First-principles data

| Crystal | Symmetry | System | observed | Functional | Remark | Result |
|---|---|---|---|---|---|---|
| SrMnP2 | Amm2 | transition: Néel | - | r2SCAN linear response | - | Curie-Weiss temperature from linear response -3024 K |
| TcF4 | Fdd2 | - | - | r2SCAN | - | maximum altermagnetic spin splitting 0.13 eV; average altermagnetic (AM) splitting of opposite-spin bands 0.038 eV; stabilization energy of the best altermagnetic state over the best non-altermagnetic state 13.2 meV per magnetic atom |
| ZnNiTe | F-43m | - | - | HSE06 with spin-orbit coupling | - | computed bandgap 0.0 eV |
| KNi2AlO6 | P1 | - | - | r2SCAN+rVV10 | - | density 3.65 g/cm3; crystal binding energy relative to isolated atoms 4.95 eV atom⁻¹ |
| K4Mn3Br12 | I4/m | - | - | r2SCAN | - | magnetic moment per atom 0.0 μB per atom |
| YbMgAg | Pnma | - | - | PBE | - | V/N 24 Å3/atom |
| Y(OH)3 | P2_1 | - | Y(OH)3 (P63/m): formation enthalpy -339.5 kcal/mol (298 K) | r2SCAN | - | enthalpy of formation -2.1 eV atom⁻¹ |
| BaB2O3F2 | P31m | - | - | DD-r2SCANH with spin-orbit coupling | - | computed bandgap 11.3 eV |
| Rb2BeCo2S4 | P4_2/nnm | - | - | r2SCAN | - | density 3.54 g/cm3; energy above the convex hull of competing phases 21 meV/atom; crystal binding energy relative to isolated atoms 3.93 eV atom⁻¹ |
| LaCoO3 | Pnma | - | LaCoO3 (R-3c): density 7280 kg/m³ (298 K, theoretical density from lattice constants) | r2SCAN | - | density 7.17 g/cm3; energy above the convex hull of competing phases -20 meV/atom; crystal binding energy relative to isolated atoms 5.99 eV atom⁻¹ |
| GdZnSi | P6_3/mmc | - | - | r2SCAN | - | enthalpy of formation -0.7 eV atom⁻¹ |
| LaYZn2Si2 | I-4m2 | ISPIN = 1 | - | r2SCAN | - | incompressibility 86 GPa |
| Bi2B4O6Se3 | P-3 | - | - | HSE06 | - | computed min. direct gap 1.54 eV |
| V2RuBeP2 | P-4m2 | - | - | r2SCAN+rVV10 | - | V/N 12 Å3/atom |
| DyLuS3 | R3 | - | - | HSE06 | 4f levels left out | computed min. direct gap 3.50 eV |
| Pr2MgMnO6 | R-3 | - | - | r2SCAN+U | - | enthalpy of formation -3.1 eV atom⁻¹ |
| ThSiS | I4/mmm | - | - | r2SCAN | - | incompressibility 108 GPa |
| WMnFe | Imma | - | - | r2SCAN | - | enthalpy of formation 0.2 eV atom⁻¹ |
| NbV2O6 | P42/mnm | - | - | r2SCAN | - | V/N 11 Å3/atom |
| CrMoF6 | P21/c | - | - | r2SCAN | - | density 4.26 g/cm3; energy above the convex hull of competing phases 14 meV/atom; crystal binding energy relative to isolated atoms 4.64 eV atom⁻¹ |
| Rb2Sr(O2)2He | I-42d | - | - | r2SCAN | - | density 3.94 g/cm3; energy above the convex hull of competing phases 20 meV/atom; crystal binding energy relative to isolated atoms 3.19 eV atom⁻¹ |
| CsRhP | P4/nmm | - | - | PBE | - | computed bandgap 0.0 eV |
| MoNiAs | P-62m | - | - | PBE | - | shear modulus μ 77 GPa; Young's modulus of elasticity 206 GPa |
| LiTaTeO6 | R3 | - | - | HSE06 | - | computed bandgap 4.3 eV |